Simulation summary

Compound	Space group	System	Functional	Remark	Result
rutile TiO2 with 1 Ba for Ti and 2 F for O in 16 formula units	-	lowest arrangement found, stress-free, space group P1, the ideal rutile cell's axes a ≤ b	PBEsol on r2SCAN+rVV10 geometries	not checked against measurements; the rutile cell is partly reconstructed; the rutile cell can't hold a distortion that may lower it	avg. O Born effective charge (BEC, aa component) -2.83 e; average Born effective charge of O along the b axis -2.78 e; mean cc component of the Born effective charge tensor of O -3.38 e; avg. F Born effective charge (BEC, aa component) -1.61 e; average Born effective charge of F along the b axis -1.68 e; mean cc component of the Born effective charge tensor of F -2.07 e
gaseous Cu(OH)	-	-	ωB97M-V//PBE0-D3(BJ)	-	ground-state spin multiplicity, M = 2S + 1 1
amorphous Ga₂O₃ (a-Ga₂O₃)	-	O atom (bonded to 3 Ga; 3.52 Å from the defect) (the higher in shift of 2 such) at an O vacancy (charge +2; the missing O was bonded to 3 Ga; nearest metals Ga at 1.9 Å, Ga at 2.0 Å, Ga at 2.1 Å, Ga at 2.7 Å and Ga at 2.9 Å)	r2SCAN meta-GGA	not checked against measurements; a learned potential made the glass; without the cell's charged background, about 0.2 eV higher per unit of positive charge; with the core hole its sign may differ	initial-state O 1s core-level binding energy shift relative to the O average in the defect-free film 0.21 eV; initial-state contribution to the O 1s binding energy shift, referenced to the same atom with no defect present 0.01 eV
rutile-type TiO₂ with 2 substitutional Sc on the Ti sublattice and 2 interstitial Li per 8-formula-unit cell	-	stress-free C2 phase, most stable arrangement tested, ideal rutile frame with a ≤ b, single-domain state at fixed strain and 0 K	DFT-LDA	the same calculation in r2SCAN+rVV10 missed its lab check; the cell is polar, so this may be a frozen ferroelectric's response; undoped rutile TiO2 comes out much too soft	effective k value along c over ±1 MV/cm 81.5; field-induced polarisation along c at 1 MV/cm, stiffer sense 6.44 μC/cm2; U_stored (1 MV/cm, E ∥ c, stiffer polarity) 3.11 J/cm³; induced polarization P_ind at E = 1 MV/cm (along c, softer polarity) 7.82 μC/cm2; electrostatic energy density stored under a field of 1 MV/cm applied in the softer sense of the c axis 4.04 J/cm³
(N,N'-diisopropylacetamidinato)copper dimer adsorbed on bare Cu(111)	-	molecular adsorption, coverage 0.67 nm⁻²	rev-vdW-DF2	the same calculation in r2SCAN+rVV10 missed its lab check	adsorption energy, negative when adsorption is favourable -2.02 eV
hexagonal CuLaSi	P6₃/mmc, No. 194	crystal structure from r2SCAN	LAK + Boltzmann transport with a constant mean free path	not checked against measurements	transverse orbital magnetoresistance ratio averaged over three axes for field times mean free path of 100 T nm 2.0 %; transverse orbital magnetoresistance ratio averaged over three axes for field times mean free path of 1000 T nm 65 %; ordinary (orbital) longitudinal magnetoresistance averaged over three axes at a field–mean-free-path product of 100 T nm 0.28 %; ordinary (orbital) longitudinal magnetoresistance averaged over three axes at a field–mean-free-path product of 1000 T nm 4.8 %
180° (100) wall between ferroelectric domains of Pca21 orthorhombic ZrO₂	-	with the tetragonal pattern kept and the polar layers shifted by half a cell	r2SCAN meta-GGA	not checked against measurements; the wall didn't survive in r2SCAN+rVV10	domain wall formation energy per unit area 334.8 mJ/m²; barrier for rigid one-step wall motion, O staying in its cation tetrahedron 5.8 mJ/m²
the gas-phase ion-pair formation e⁻ + NEtMe2 → NMe2⁻ + C2H5⁺ + e⁻	-	parent molecule: ethyldimethylamine	B2GP-PLYP-D3(BJ)//ωB97X-D3(BJ)	not checked against measurements	thermochemical threshold at 0 K 10.81 eV
amorphous In-Ga oxide (In:Ga = 2:1)	-	O atom (bonded to 3 In and 1 Ga at 1.94 to 2.51 Å), defect-free, quenched sample 1	LAK on r2SCAN geometries	such values missed their lab check; a learned potential made the glass	¹⁷O quadrupole coupling C_Q (eQV_zz/h) -2.53 MHz
bare rutile TiO2(110)	-	ordered monolayer of the thiol C8H18S (R-SH → RS* + H*, R = octyl, H* on a surface anion)	BEEF-vdW on rev-vdW-DF2 geometries	not checked against measurements; sensitive to the slab's thickness; a small difference, which magnifies errors; at one density or more, not every molecule is bonded to the surface; at one density or more, protons moved, so the layer isn't quite the equation's product	grafting energy per additional molecule between grafting densities of 3.49 and 5.23 nm⁻² (negative = favourable) -0.6 eV
rearranged OH-terminated amorphous SiO₂ with 1.4 OH/nm² replaced by F	-	lateral cell area of 1.45 nm²	r2SCAN+rVV10	one patch of a glass that a learned potential made	Q_Bader (mean, before modification) of surface Si that ends up bonded to 1 added F 3.35 e; avg. Bader partial charge, surface Si carrying 1 added F, after modification 3.36 e; average backbond length to O before the modification for surface Si bound to 1 of the added F (intact backbonds only) 1.630 angstrom; post-modification average Si–O back-bond distance (unbroken bonds) at surface Si sites with 1 added F 1.622 angstrom
CH₃CH* → CH₃* + CH* on Mo(111)	-	-	r2SCAN+rVV10//rev-vdW-DF2	not checked against measurements	reaction energy for separately adsorbed reactants and products -0.70 eV
aqueous equilibrium [Cr(H2O)6]³⁺ + C6H5O7³⁻ ⇌ [Cr(C6H5O7)(H2O)3] + 3 H2O	-	ligand, in any protonation state: citrate	ωB97M-V/C-PCM//B3LYP-D4 with no outer waters	the same calculation in ωB97M-V/SMD missed its lab check	base-10 logarithm of the binding constant K at 25 °C 60.5
amorphous Al₂O₃ surface at a coverage of 7.2 OH per nm²	-	Zn atom (in C2H5Zn; bonded to C, and to 3 O of the surface) of reacted ZnEt2 (split into C2H5Zn (on O) and C2H5 (on Al)), adsorbed at an areal density of 0.45/nm²	HSE06 ΔSCF on r2SCAN+rVV10 geometries	its lab check passed, but had no case like this; one small patch, and a learned potential made the glass; the surface is metastable, as it has a lower form; its calibration, in a metal, may not carry over; other products may be lower	binding energy E_b of the zinc 2p3/2 level with respect to the vacuum level of the surface without adsorbates (calibrated to one measured line) 1026.86 eV
the gas-phase reaction Zr(NEt2)4 + H2O → Zr(NEt2)3(OH) + HNEt2	-	-	ωB97M(2)//PBE0-D3(BJ)	not checked against measurements	ΔH(298 K) of reaction -64.5 kJ/mol
orthorhombic PdSi	Pnma, No. 62	oxygen displaced off-center from the silicon lattice site	RPBE	not checked against measurements	E_f − E_f,min for O sites, Pd-rich limit bounded by zero native defect formation energy 0.00 eV; E_f − E_f,min for O sites, Si-rich limit bounded by zero native defect formation energy 2.37 eV; relative formation energy of O (most stable site = 0) at chemical potentials midway between the two limits 1.02 eV